DFT results

According to DD-PBE0 on HSE06 geometries, a substitutional Ag atom (Ag_C) in cubic diamond (carbon) (charge -2, spin 1/2, about Cs symmetry) has a total spin-up minus spin-down population of the Ag atoms of 0.23 electrons and a total spin-up minus spin-down population of the C atoms of 0.77 electrons. According to DD-PBE0 on HSE06 geometries, Ag at the Si position (Ag_Si) in β-silicon nitride (charge -2, spin 1/2, about Cs symmetry) has a total spin-up minus spin-down population of the Ag atoms of 0.42 electrons, a total spin-up minus spin-down population of the N atoms of 0.54 electrons and a total spin-up minus spin-down population of the Si atoms of 0.03 electrons. According to PBEsol on HSE06 geometries, Ag at an interstitial site (Ag_i) in monoclinic hafnium oxide (P21/c, No. 14) (charge 0, spin 1/2, about C1 symmetry) (remark: this charge is never the stable one) has a total spin-up minus spin-down population of the Ag atoms of 0.21 electrons, a total spin-up minus spin-down population of the Hf atoms of 0.38 electrons and a total spin-up minus spin-down population of the O atoms of 0.41 electrons.